Computed values

With r²SCAN, we obtain for Li_i in AlO4V (space group No. 12) an interstitial lithium binding energy of 2.04 eV, an insertion voltage V_ins (one Li atom added) of 2.04 V, a relaxation volume Ω_rel of an interstitial lithium atom of 4.2 Å3 and a M_tot(host cell + one Li atom) − M_tot(host cell) of 1 μ_B.

With r²SCAN, we obtain for Li_i in Mo2Nb2O11 (space group No. 2) (remark: may include the filling of a band) an interstitial lithium binding energy of 2.72 eV and an insertion voltage V_ins (one Li atom added) of 2.72 V.